compound	symmetry	system	method	remark	highest phonon wavenumber at q = 0 (without LO–TO splitting) [1/cm]
BeZnTe$_2$	#115	+1.5% biaxial strain parallel to (001)	PBEsol	without LO-TO splitting	459
Ca$_2$AgPt$_3$	#166	-	MACE-MPA-0 (machine-learned potential)	without LO-TO splitting	208
TiNi$_2$Al	#123	-	LDA	without LO-TO splitting	369
MnCo2Mg3	P4/mmm	-	PBEsol	without LO-TO splitting	327
BaMgZn$_5$P$_2$	#123	-	MACE-MPA-0 (machine-learned potential)	without LO-TO splitting	251
MnSnCl$_6$	#149	-	PBEsol	not the ground state; without LO-TO splitting	274
Cd$_2$Zn$_5$S$_7$	#160	-	PET-OMat-S (machine-learned potential)	without LO-TO splitting	328
InAl$_2$P$_2$Bi	#44	-	PET-OMAD-S (machine-learned potential)	without LO-TO splitting	409
Co$_2$Pt$_2$Ni$_3$	#12	-	PBEsol	without LO-TO splitting	258
SrCa$_3$Mg$_4$	#123	-	PET-OMat-S (machine-learned potential)	without LO-TO splitting	191
K$_2$Cu$_2$STe	#38	-	PET-OMAD-S (machine-learned potential)	without LO-TO splitting	407
SbAsSe	P4/nmm	-	r2SCAN	without LO-TO splitting	135
SnSO$_3$	#11	-	SevenNet-0 (machine-learned potential)	without LO-TO splitting	829
BaIn$_2$O$_4$	#166	-	rev-vdW-DF2	without LO-TO splitting	665
Sn7STe6	C2/m	-	PET-OMAD-S (machine-learned potential)	without LO-TO splitting	153
Ca6SnSiO2	P4/mmm	-	PBEsol	without LO-TO splitting	364